compound & system & theory & result \\
\hline
atomic F on the Ni/Si-terminated NiSi(010) surface & axes b < a < c, the most weakly bound atom of an adsorbed layer of 5.2 F atoms/nm² (3 per cell), with the others left on the surface, most stable site & rev-vdW-DF2 & vertical offset of F above the highest atoms of the clean substrate 1.54 angstrom; r(F–nearest Si) 1.63 angstrom; d(F–F) to the nearest other atom of the adlayer 2.82 angstrom; Bader effective charge of F -0.84 e \\
F at a subsurface interstitial site of Rh(100) & most stable subsurface site at depths of 2.15 to 4.3 Å, 1.7 F per nm² & rev-vdW-DF2 & vertical offset of F above the highest atoms of the clean substrate -2.65 angstrom; r(F–nearest Rh) 2.01 angstrom; Bader effective charge of F -0.62 e \\